Computed values

When V (vanadium metal) [Im-3m] ([100] tensile deformation with full transverse and shear relaxation) is calculated with r2SCAN meta-GGA (remark: past the first instability in r2SCAN), the smallest vanadium–vanadium separation at maximum stress between atoms that were neighbours at zero strain is 2.66 Å and the maximum V-V distance at maximum stress among pairs that are neighbors at zero strain is 3.50 Å.